First-principles data

Task: estimate the r²SCAN result for the (101) surface plane of tetragonal Pd<sub>4</sub>As (P-42<sub>1</sub>c) (slab thickness = 7.6 Å).
Answer: electronic density of states near the Fermi level (within about 0.2 eV) 0.552 states/eV per atom

Task: estimate the r²SCAN result for the (110) surface plane of tetragonal HfZr<sub>2</sub>Cu (P4/mmm) (slab thickness = 6.7 Å).
Answer: electronic density of states near the Fermi level (within about 0.2 eV) 1.385 states/eV per atom